Computed values

alpha-quartz silicon(IV) oxide [P3221], hydrogen-fluorine pair (H_i–F_i), spin-polarized, total moment 1 μB at charge state +1 and 0 μB at charge state 0, not the lowest-energy structure but a metastable one at charge state 0 by HISS (remark: from an extrapolated curve; such values missed their lab check) → reorganisation energy λ for q = +1, starting at the q = 0 equilibrium geometry 1.83 eV, Huang-Rhys parameter for charge state +1, from the relaxed geometry of charge state 0 33
β-Si3N4 [P63/m], Si on N's site, on the N site with 3 Si neighbours at a mean 1.74 Å, net spin 1 μB at charge 0 and 0 μB at charge -1, in a metastable form at charge 0 by r²SCAN (remark: one charge is never the lowest (negative U); such values missed their lab check) → reorganisation energy λ for q = 0, starting at the q = -1 equilibrium geometry 0.96 eV, Huang-Rhys parameter for charge state 0, from the relaxed geometry of charge state -1 33, effective mode energy in charge state 0, one-dimensional 0/-1 configuration coordinate 24 meV, reorganisation energy λ for q = -1, starting at the q = 0 equilibrium geometry 1.12 eV, Huang-Rhys parameter for charge state -1, from the relaxed geometry of charge state 0 35, effective mode energy in charge state -1, one-dimensional 0/-1 configuration coordinate 28 meV
InGaZnO4 [P2/m], Mg on Zn's site next to a vacancy of O, with its cations ordered, on the O site with 3 In + 1 Zn neighbours at a mean 2.12 Å, net spin 1 μB at charge +1 and 0 μB at charge 0, in a metastable form at charge 0 by HISS (remark: one charge is never the lowest (negative U); the pair isn't bound at some charges; such values missed their lab check) → reorganisation energy λ for q = +1, starting at the q = 0 equilibrium geometry 1.12 eV, Huang-Rhys parameter for charge state +1, from the relaxed geometry of charge state 0 44, effective mode energy in charge state +1, one-dimensional +1/0 configuration coordinate 21 meV, reorganisation energy λ for q = 0, starting at the q = +1 equilibrium geometry 0.94 eV, Huang-Rhys parameter for charge state 0, from the relaxed geometry of charge state +1 35, effective mode energy in charge state 0, one-dimensional +1/0 configuration coordinate 22 meV
Si (elemental silicon), cadmium interstitial (Cd_i), spin-polarized, total moment 1 μB at charge state +1 and 0 μB at charge state 0, not the lowest-energy structure but a metastable one at charge state 0 by HISS (remark: one charge is never the lowest (negative U); such values missed their lab check) → reorganisation energy λ for q = +1, starting at the q = 0 equilibrium geometry 0.01 eV, Huang-Rhys parameter for charge state +1, from the relaxed geometry of charge state 0 0.23, effective mode energy in charge state +1, one-dimensional +1/0 configuration coordinate 34 meV, reorganisation energy λ for q = 0, starting at the q = +1 equilibrium geometry 0.01 eV, Huang-Rhys parameter for charge state 0, from the relaxed geometry of charge state +1 0.23, effective mode energy in charge state 0, one-dimensional +1/0 configuration coordinate 33 meV
monoclinic hafnium(IV) oxide, hydrogen-fluorine pair (H_i–F_O), O site, CN = 3 (Hf), d_avg = 2.08 Å, M = 1 μB (q = +1), 0 μB (q = 0), metastable at q = +1 by HSE (remark: one charge is never the lowest (negative U); such values missed their lab check) → reorganisation energy λ for q = +1, starting at the q = 0 equilibrium geometry 1.67 eV, reorganisation energy λ for q = 0, starting at the q = +1 equilibrium geometry 2.30 eV
GaP (gallium monophosphide), gold replacing gallium (AuGa), net magnetization 3 μB (q = +1), 2 μB (q = 0) by DD-r2SCAN (remark: the spin is unsure; such values missed their lab check) → reorganisation energy λ for q = +1, starting at the q = 0 equilibrium geometry 0.15 eV, Huang-Rhys parameter for charge state +1, from the relaxed geometry of charge state 0 10, effective mode energy in charge state +1, one-dimensional +1/0 configuration coordinate 13 meV, reorganisation energy λ for q = 0, starting at the q = +1 equilibrium geometry 0.16 eV, Huang-Rhys parameter for charge state 0, from the relaxed geometry of charge state +1 10, effective mode energy in charge state 0, one-dimensional +1/0 configuration coordinate 14 meV
GaN (gallium mononitride), strontium replacing gallium (SrGa), net magnetization 1 μB (q = 0), 0 μB (q = -1) by DD-r2SCAN (remark: such values missed their lab check) → reorganisation energy λ for q = 0, starting at the q = -1 equilibrium geometry 0.61 eV, Huang-Rhys parameter for charge state 0, from the relaxed geometry of charge state -1 19, effective mode energy in charge state 0, one-dimensional 0/-1 configuration coordinate 27 meV, reorganisation energy λ for q = -1, starting at the q = 0 equilibrium geometry 0.69 eV, Huang-Rhys parameter for charge state -1, from the relaxed geometry of charge state 0 20, effective mode energy in charge state -1, one-dimensional 0/-1 configuration coordinate 29 meV
HfSiO4 (hafnium(IV) silicate) [I41/amd], vacancy on the silicon sublattice (VSi), spin-polarized, total moment 1 μB at charge state -3 and 0 μB at charge state -4, not the lowest-energy structure but a metastable one at charge state -3 by HSE (remark: one charge is never the lowest (negative U); an unsure charge correction; such values missed their lab check) → reorganisation energy λ for q = -3, starting at the q = -4 equilibrium geometry 0.96 eV, Huang-Rhys parameter for charge state -3, from the relaxed geometry of charge state -4 30, effective mode energy in charge state -3, one-dimensional -3/-4 configuration coordinate 25 meV, reorganisation energy λ for q = -4, starting at the q = -3 equilibrium geometry 1.49 eV, Huang-Rhys parameter for charge state -4, from the relaxed geometry of charge state -3 42, effective mode energy in charge state -4, one-dimensional -3/-4 configuration coordinate 30 meV
sapphire (aluminum(III) oxide), palladium replacing aluminum (PdAl), net magnetization 0 μB (q = +1), 1 μB (q = 0) by r²SCAN (remark: such values missed their lab check) → reorganisation energy λ for q = +1, starting at the q = 0 equilibrium geometry 1.18 eV, Huang-Rhys parameter for charge state +1, from the relaxed geometry of charge state 0 16, effective mode energy in charge state +1, one-dimensional +1/0 configuration coordinate 65 meV, reorganisation energy λ for q = 0, starting at the q = +1 equilibrium geometry 1.29 eV, Huang-Rhys parameter for charge state 0, from the relaxed geometry of charge state +1 18, effective mode energy in charge state 0, one-dimensional +1/0 configuration coordinate 63 meV
monoclinic zirconium(IV) oxide, tungsten replacing zirconium (WZr), net magnetization 0 μB (q = +2), 1 μB (q = +1) by r²SCAN (remark: such values missed their lab check) → reorganisation energy λ for q = +2, starting at the q = +1 equilibrium geometry 0.81 eV, Huang-Rhys parameter for charge state +2, from the relaxed geometry of charge state +1 13, effective mode energy in charge state +2, one-dimensional +2/+1 configuration coordinate 52 meV, reorganisation energy λ for q = +1, starting at the q = +2 equilibrium geometry 0.82 eV, Huang-Rhys parameter for charge state +1, from the relaxed geometry of charge state +2 14, effective mode energy in charge state +1, one-dimensional +2/+1 configuration coordinate 51 meV
Ge (germanium), hydrogen interstitial (H_i), net magnetization 0 μB (q = +1), 1 μB (q = 0) by HISS (remark: one charge is never the lowest (negative U); such values missed their lab check) → reorganisation energy λ for q = +1, starting at the q = 0 equilibrium geometry 0.06 eV, Huang-Rhys parameter for charge state +1, from the relaxed geometry of charge state 0 3.2, effective mode energy in charge state +1, one-dimensional +1/0 configuration coordinate 18 meV, reorganisation energy λ for q = 0, starting at the q = +1 equilibrium geometry 0.05 eV, Huang-Rhys parameter for charge state 0, from the relaxed geometry of charge state +1 3.0, effective mode energy in charge state 0, one-dimensional +1/0 configuration coordinate 17 meV
4H-SiC [P63mc], interstitial Ta, net spin 1 μB at charge 0 and 0 μB at charge -1 by HISS (remark: such values missed their lab check) → reorganisation energy λ for q = 0, starting at the q = -1 equilibrium geometry 0.46 eV, Huang-Rhys parameter for charge state 0, from the relaxed geometry of charge state -1 8.7, effective mode energy in charge state 0, one-dimensional 0/-1 configuration coordinate 47 meV, reorganisation energy λ for q = -1, starting at the q = 0 equilibrium geometry 0.42 eV, Huang-Rhys parameter for charge state -1, from the relaxed geometry of charge state 0 7.4, effective mode energy in charge state -1, one-dimensional 0/-1 configuration coordinate 49 meV
wurtzite ZnO [P63mc], vacancy of Zn, net spin 2 μB at charge 0 and 1 μB at charge -1 by DD-r2SCAN (remark: such values missed their lab check) → reorganisation energy λ for q = 0, starting at the q = -1 equilibrium geometry 0.73 eV, Huang-Rhys parameter for charge state 0, from the relaxed geometry of charge state -1 23, effective mode energy in charge state 0, one-dimensional 0/-1 configuration coordinate 26 meV, reorganisation energy λ for q = -1, starting at the q = 0 equilibrium geometry 0.96 eV, Huang-Rhys parameter for charge state -1, from the relaxed geometry of charge state 0 26, effective mode energy in charge state -1, one-dimensional 0/-1 configuration coordinate 32 meV
bixbyite In2O3 [Ia-3], Mo on In's site, on the In site with 6 O neighbours at a mean 2.19 Å, net spin 1 μB at charge +2 and 2 μB at charge +1, in a metastable form at charge +2 by r²SCAN (remark: from an extrapolated curve; such values missed their lab check) → reorganisation energy λ for q = +1, starting at the q = +2 equilibrium geometry 0.70 eV, Huang-Rhys parameter for charge state +1, from the relaxed geometry of charge state +2 13
C (carbon) [Fd-3m], hydrogen interstitial (H_i), net magnetization 1 μB (q = 0), 0 μB (q = -1) by HSE (remark: such values missed their lab check) → reorganisation energy λ for q = 0, starting at the q = -1 equilibrium geometry 0.11 eV, Huang-Rhys parameter for charge state 0, from the relaxed geometry of charge state -1 0.94, effective mode energy in charge state 0, one-dimensional 0/-1 configuration coordinate 118 meV, reorganisation energy λ for q = -1, starting at the q = 0 equilibrium geometry 0.12 eV, Huang-Rhys parameter for charge state -1, from the relaxed geometry of charge state 0 1.0, effective mode energy in charge state -1, one-dimensional 0/-1 configuration coordinate 120 meV
Si2N2O [Cmc21], vacancy of O, net spin 0 μB at charge +2 and 1 μB at charge +1 by HISS (remark: one charge is never the lowest (negative U); such values missed their lab check) → reorganisation energy λ for q = +2, starting at the q = +1 equilibrium geometry 2.18 eV, Huang-Rhys parameter for charge state +2, from the relaxed geometry of charge state +1 69, effective mode energy in charge state +2, one-dimensional +2/+1 configuration coordinate 29 meV, reorganisation energy λ for q = +1, starting at the q = +2 equilibrium geometry 2.35 eV, Huang-Rhys parameter for charge state +1, from the relaxed geometry of charge state +2 62, effective mode energy in charge state +1, one-dimensional +2/+1 configuration coordinate 35 meV